1. conversion of the ring species cyclo[C(CH<sub>2</sub>CH<sub>3</sub>)CH<sub>2</sub>CH<sub>2</sub>CH<sub>2</sub>CHCH]* to cyclo[C(CH<sub>2</sub>CH<sub>3</sub>)CH<sub>2</sub>CH<sub>2</sub>CHCHCH]* with release of H* onto Ru(10-15): harmonic transition-state theory on RPBE//rev-vdW-DF2 log10 of the forward rate constant in s⁻¹ (200 °C) 11.4, log10 of the forward rate constant in s⁻¹ (300 °C) 11.8, log10 of the forward rate constant in s⁻¹ (400 °C) 12.1, log10 of the backward rate constant in s⁻¹ (300 °C, per site at unit coverages) 7.2
2. the reaction Mo(CH2CHCH2)(Cp)* → Mo(CH2CHCH2)* + (Cp)* on Mo(321): harmonic transition-state theory on RPBE//rev-vdW-DF2 (remark: the barrier may be too low, as DFT didn't follow the whole path; the barrier may be far too high, as the path may not begin at the reactant's lowest pose) log10 of the forward rate constant in s⁻¹ (200 °C) 8.3, log10 of the forward rate constant in s⁻¹ (300 °C) 9.3, log10 of the forward rate constant in s⁻¹ (400 °C) 10.0, log10 of the backward rate constant in s⁻¹ (300 °C, per site at unit coverages) 2.1
3. dissociation of adsorbed NHN into adsorbed N<sub>2</sub> and H on Rh(111): harmonic transition-state theory on optB88-vdW//rev-vdW-DF2 (remark: the same calculation in rev-vdW-DF2 missed its lab check on barriers; the saddle is mainly another motion than the bond's breaking) log10 of the forward rate constant in s⁻¹ (200 °C) 7.2, log10 of the forward rate constant in s⁻¹ (300 °C) 8.4, log10 of the forward rate constant in s⁻¹ (400 °C) 9.2, log10 of the backward rate constant in s⁻¹ (300 °C, per site at unit coverages) -3.0